First-principles data

## reaction Ni(CH2CHCH2)(Cp)* → Ni(CH2CHCH2)* + (Cp)* on Ni/Si-terminated NiSi(111) precovered with 2.6 Si per nm², surface cell area 1.16 nm²
rev-vdW-DF2 results
remark: this method missed its lab check on clean surfaces' barriers; DFT didn't follow the whole path
activation barrier from the adsorbed reactant: 0.91 eV

## Ir(111) (clean surface), ordered monolayer of the phosphonic acid C11H26NO3P (R-PO(OH)2 → RPO3H* + ½ H2, R = 11-aminoundecyl), molecules packed at 3.93 per nm², 1 to a cell
rev-vdW-DF2 results
remark: this kind of calculation missed its lab check; such tilts were far too large
tilt of the tails from the surface normal: 47 degrees

## Ge-Ge bond cleavage by F⁻ in the germanium cluster model GeH2(GeH3)-GeH3 in water, reactants plus 6 explicit H2O, etchant conc. 1 M, direct non-adduct route
ωB97M-V/SMD//B3LYP-D4 results
remark: this method missed its lab check; no saddle was found, so a constrained structure stands in for it
electronic energy of the first transition state relative to the separated reactants (Ge-F forms and Ge-Ge breaks): 83.3 kJ/mol
electronic energy of the second transition state relative to the separated reactants (Ge-O forms): 93.7 kJ/mol

## ScAl (#221), La substitutional on Sc
optB86b-vdW on r2SCAN geometries results
remark: not checked against measurements; may not be converged with the cell's size
solution energy (against bulk La and bulk Sc): 0.86 eV

## hydroxylated α-Al2O3(0001), with 15.3 bridging OH per nm², reaction O-WCl4* + H2O → O-WCl3(OH)* + HCl (co-reactant's ligand exchange; following O-H* + WCl5 → O-WCl4* + HCl; the grafted W is bonded to one O of the surface), 1.37 nm² cell
HSE06-D3(BJ)//r2SCAN+rVV10 results
remark: not checked against measurements
adsorption energy before reaction (negative if bound): -0.59 eV
reaction energy (from the separated reactants to the separated products): 0.31 eV
reaction energy (from the separated reactants to the separated products, at the best site found): 0.23 eV
reaction energy (from the separated reactants to the adsorbed products, before desorption): -0.25 eV
desorption energy of the gaseous product: 0.56 eV

## gaseous InHEt2, name: diethylhydridoindium
binary-encounter-Bethe (BEB) theory on G0W0 levels//ωB97X-D3(BJ) results
remark: not checked against measurements
electron-impact ionization rate coefficient (Maxwellian electrons, kT = 2 eV): 5.6e-16 m³/s
electron-impact ionization rate coefficient (Maxwellian electrons, kT = 3 eV): 4.1e-15 m³/s
electron-impact ionization rate coefficient (Maxwellian electrons, kT = 5 eV): 2.5e-14 m³/s
electron-impact ionization rate coefficient (Maxwellian electrons, kT = 10 eV): 1.3e-13 m³/s

## amorphous InGaZnO4 cooled from the melt at 3 K/ps, In atom (bonded to 6 O; 3.73 Å from the defect) at an O vacancy (charge +2; the missing O was bonded to 2 In, 1 Ga and 1 Zn; nearest metals Zn at 2.3 Å, Ga at 2.3 Å, In at 2.4 Å, In at 2.4 Å and Zn at 3.7 Å)
r2SCAN results
remark: such values missed their lab check, which had only other elements; a learned potential made the glass
quadrupole coupling C_Q of ¹¹⁵In: -269 MHz
field-gradient asymmetry η: 0.58

## Ru2Al3 (#139), bound P–vacancy pair, with the vacancy on the Al site,, lowest-energy Al site, P coordinated by 5 Ru and 5 Al
PBEsol on rescaled r2SCAN geometries results
remark: not checked against measurements
binding energy of interstitial P to the vacancy (positive if they attract, without zero-point energy): 5.89 eV
binding energy of interstitial P to the vacancy (positive if they attract, with zero-point energy from r2SCAN): 5.91 eV

## water attack on the Si-O bond of Si(OH)F2-OH, assisted by H3PO4, in aqueous solution, 3 additional explicit water molecules, 1 M etchant, associative mechanism
ωB97M-V/C-PCM//B3LYP-D4 results
remark: this method missed its lab check; in ωB97M-V/SMD it lies below a neighboring minimum, so is no barrier from that side
Gibbs energy of the third transition state relative to the separated reactants (H transfer, 25 °C): 27.4 kJ/mol

## La_i in amorphous MgAl2O4, midgap Fermi level
r2SCAN+rVV10 on r2SCAN geometries results
remark: not checked against measurements; a learned potential made the glass
most stable charge state: 3 e

## Ni at the coincidence boundary between Cu (001) and TiN (001), most stable site, solute coverage 1 atom per 0.83 nm², 13:9 coincidence cell, 33.7° rotation, TiN strained 1.5% and 1.5%
r2SCAN results
remark: an idealized interface, with no sites tried inside the TiN
shortest Ni-N distance from the solute: 1.87 Å
shortest Ni-Cu distance from the solute: 2.38 Å
Bader charge of the Ni solute: -0.10 e
Hirshfeld magnetic moment of the Ni solute: 0.00 μB
Voronoi volume of the Ni solute: 11.6 Å³

## carbon substituted for silicon near the interface of SiO2 with the (1-100) face of 4H-SiC, 1.3 Å into the 4H-SiC from interface 2, at a site bonded to 3 C + 1 O, Fermi level at the VBM of 4H-SiC, against graphite and Si
r2SCAN results
remark: one site in one model; includes a wider rearrangement of the stack; its rebonding leaves an atom further out short of a bond; not checked against measurements
formation energy (charge +2): 6.87 eV

## Mo (Im-3m), cleavage through a sheet of Hf on Mo sites in the (100) plane, 2.52 Hf per nm² or 1 per 4 primitive cells of the plane, neutral cell, cut between atomic planes 1.58 Å apart
r2SCAN+rVV10 on r2SCAN geometries results
remark: not checked against measurements; r2SCAN probably overstates the clean faces' magnetism
change in the rigid work of separation per Hf atom (from the pure crystal's): -0.81 eV
peak traction (in rigid separation, estimated at r2SCAN's peak opening): 42.7 GPa
relative change in the peak traction (from the pure crystal's, estimated at r2SCAN's peak opening): -4.3 %

## free-standing Hf0.5Zr0.5O2 slab (parent phase: polar orthorhombic Pca21, orientation: (101), cation layers: 8), 1 HCl adsorbed for every 37 Å² of each face, alternately stacked Hf and Zr planes, polar direction parallel to c
one-shot HSE06 on r2SCAN+rVV10 orbitals and geometries results
remark: not checked against measurements; includes the effect of the field from its faces' net charge; it may have no barrier to the lower form; only metastable
excess energy per surface area (mean of both faces, relative to the crystal and free HCl at 0 K): 0.664 J/m²
energy relative to the bulk monoclinic (P21/c) phase and free HCl at 0 K: 256.8 meV per cation

## an extra K atom in amorphous Ni60Nb40, relaxed from the largest voids, mean over sites
r2SCAN results
remark: a learned potential made the glass
Bader charge of K (at the easiest hop's saddle): 0.49 e
Bader volume of K (at the easiest hop's saddle): 13.3 Å³
magnetic moment of K (at the easiest hop's saddle): 0 μB
distance from K to its nearest atom (at the easiest hop's saddle): 2.46 Å

## interstitial H in amorphous In-Zn oxide (In:Zn = 1:2), 156-atom sample no. 3
r2SCAN + transition-state theory results
remark: a learned potential made the glass; the activation energy is too high, to judge by measurements
activation energy of the defect's diffusivity (charge +1, 100 to 400 °C): 1.11 eV
log10 of the diffusivity's Arrhenius prefactor in cm²/s (charge +1, 100 to 400 °C): -1.7

## near-interfacial O_i defect in an a-SiO2/a-InGaZnO4 stack, site in a-InGaZnO4 at 3.7 Å from interface no. 1, bound to 1 O in the +2 state and to 2 Ga plus 1 In in the -2 state
HSE06 results
remark: one site in one model; its depth differs with its charge
net spin moment (charge state -2): 0.00 μB
length of the O atom's shortest bond, to Ga (charge state -2): 1.776 Å
intrinsic atomic orbital (IAO) charge of the O atom (charge state -2): -0.79 e

## ZrSiO4 (I41/amd), Y on Zr's site next to interstitial H, charge -1, spin 1/2, about C1 symmetry, nucleus: O with 1 Si at 1.61 Å and 2 Zr at 2.16 to 2.20 Å, 2.16 Å from the atom with the most spin
HSE06 results
remark: this charge is never the stable one
principal ¹⁷O hyperfine value (smallest in size): 1.43 MHz
principal ¹⁷O hyperfine value (middle in size): 7.45 MHz
principal ¹⁷O hyperfine value (largest in size): 7.86 MHz
core-polarization part of the isotropic ¹⁷O hyperfine coupling: 0.79 MHz

## oxidation of the Ge–Si bond in the SiGe cluster model GeH2(SiH3)-SiH3 by HO2⁻ in water, 4 extra explicit H2O, [etchant] = 1 M, multistep oxidation pathway
ωB97M-V/SMD//B3LYP-D4 results
remark: this method missed its lab check
Gibbs energy of the reactant complex relative to the separated reactants (25 °C): 19.3 kJ/mol
Gibbs energy of the first transition state relative to the separated reactants (Si-O forms, 25 °C): 30.9 kJ/mol
Gibbs energy of the first intermediate relative to the separated reactants (with the bond whole, 25 °C): 20.7 kJ/mol
Gibbs energy of the second transition state relative to the separated reactants (Ge-Si breaks, 25 °C): 44.7 kJ/mol
Gibbs energy of the second intermediate relative to the separated reactants (with the bond broken and nothing in its place, 25 °C): 15.9 kJ/mol
Gibbs energy of the third transition state relative to the separated reactants (Ge-O forms, O-O breaks and H transfer, 25 °C): 44.9 kJ/mol

## the gas-phase oxidative addition Ir(EtCp)(CO) + HCl → IrH(EtCp)Cl(CO)
ωB97M-V//ωB97X-D3(BJ) results
remark: this method missed its lab check on transition metals' reaction enthalpies; strong spin-orbit coupling is left out
reaction enthalpy at 298 K: -247.5 kJ/mol
Gibbs energy of reaction at 100 °C and 1 bar: -184.1 kJ/mol
Gibbs energy of reaction at 200 °C and 1 bar: -167.0 kJ/mol
Gibbs energy of reaction at 300 °C and 1 bar: -150.0 kJ/mol
Gibbs energy of reaction at 400 °C and 1 bar: -133.0 kJ/mol

## PtAl2 (Fm-3m), Sc on Pt's site
RPBE on r2SCAN geometries results
remark: not checked against measurements
solution energy (against bulk Sc and bulk Pt): 3.94 eV

## germanium dangling bond back-bonded to three oxygen atoms near the interface of GeO2 with Ge(001), 3.7 Å into the amorphous GeO2 from interface 2, total charge 0, reaction: Ge• + HF → Ge-F + H
LC-ωPBE results
remark: one path at one site in one model; the path isn't fully converged; not checked against measurements
forward barrier: 1.86 eV
reverse barrier: 0.82 eV

## oxidative-addition intermediate for Ni(CO)3(g) + HBr(g) → NiHBr(CO)3(g), singlet state, after bond formation but before bond cleavage
PW6B95-D3(BJ)//ωB97X-D3(BJ) results
remark: not checked against measurements
enthalpy at 298 K relative to the separated reactants: -7.0 kJ/mol

## TiN (#225), copper atoms randomly occupying titanium lattice sites, Ti-site fraction 24%, overall site fraction 12.0/100, no phonons, direction-averaged
r2SCAN + Kubo-Greenwood on PBEsol geometries results
residual resistivity: 257 μΩ cm
residual resistivity per defect concentration: 21 μΩ cm per % of sites

## the transition state of the gas-phase oxygen transfer Rh(acac) + N2O → RhO(acac) + N2, triplet path; acac: acetylacetonate
ωB97X-D3(BJ) results
N-O Mayer bond order (breaking bond): 1.20
Rh-O distance (forming bond): 2.14 Å
Rh-O Mayer bond order (forming bond): 0.34

## clean GaP(110), reaction H2S(g) → SH* + H* (dissociative adsorption; SH goes to the Ga atom and H to the P atom) at two bonded surface atoms (bare Ga and bare P), 1.25 nm² cell
r2SCAN+rVV10 results
remark: this method missed its lab check on barriers
activation barrier (from the adsorbed state): 0.87 eV
transition-state energy (relative to the separated reactants): -0.09 eV
reverse barrier: 1.15 eV

## β-Si3N4 (#176), Si-Mg pair (Si_{N}–Mg_{Si}), charge -2, spin 1/2, on the N site with 3 Si at a mean 1.74 Å, about Cs symmetry, nucleus: Si with 4 N at 1.69 to 1.74 Å, 4.14 Å from the atom with the most spin, mean of 2 alike
r2SCAN on HSE06 geometries results
remark: the isotropic part lacks core polarization
isotropic ²⁹Si hyperfine coupling a: -25.6 MHz
axial ²⁹Si hyperfine coupling b (A∥ = a + 2b): -1.94 MHz

## Mo3Si (Pm-3n), Cr3Si-type structure, in tension along [100], other stresses relaxed
r2SCAN results
remark: this method missed its lab check; in r2SCAN an instability sets in before the peak
ideal tensile strength (first peak of the true stress): 39.9 GPa
ratio of the ideal strength to the Young's modulus: 0.094

## amorphous In-Ga-Zn-O (In:Ga:Zn = 3:2:1), In atom (bonded to 5 O; 3.74 Å from the defect) at an O vacancy (charge 0; the missing O was bonded to 3 In and 1 Ga; nearest metals In at 1.9 Å, In at 2.1 Å, In at 2.4 Å, Ga at 2.4 Å and Ga at 3.7 Å)
r2SCAN results
remark: such values missed their lab check, which had only other elements; a learned potential made the glass; it may ionize in a larger cell; the sign means little, as η is near 1
quadrupole coupling C_Q of ¹¹⁵In: -182 MHz
field-gradient asymmetry η: 0.99

## cleavage of the Si–H bond in the SiGeSn cluster model Si(SiH3)(SnH3)(OH)-H by aqueous F⁻, 3 additional explicit water molecules, 1 M etchant, associative mechanism
ωB97M-V/C-PCM//B3LYP-D4 results
remark: this method missed its lab check
Gibbs energy barrier at 25 °C (largest rise from the reactants or any minimum reached first): 79.6 kJ/mol
log10 of the Eyring rate per bond in s⁻¹ (25 °C, 1 mol/L of etchant): -1.1

## wurtzite GaN, P-Li pair (P_{N}–Li_{Ga}), charge -2, C3v symmetry, local vibrational mode: the 6th highest of 7, 2-fold degenerate, in a phonon gap
r2SCAN results
share of the mode's kinetic energy (on the defect's Li): 0.24
share of the mode's kinetic energy (on an N 1.99 Å from the defect's Li, the highest in share of 3 such): 0.12
share of the mode's kinetic energy (on an N 1.99 Å from the defect's Li, the 2nd highest in share of 3 such): 0.12
share of the mode's kinetic energy (on an N 1.99 Å from the defect's Li, the 3rd highest in share of 3 such): 0.12
share of the mode's kinetic energy (on a nearby Ga, the highest in share of 5 such): 0.04
share of the mode's kinetic energy (on a nearby Ga, the 2nd highest in share of 5 such): 0.04

## a single Mg adatom on bare InP(110)
r2SCAN+rVV10 results
remark: this method missed its lab check on metal adatoms; the adatom is metastable, as it's lower once it enters or rearranges the surface
adsorption energy from the free atom (negative if bound): -1.819 eV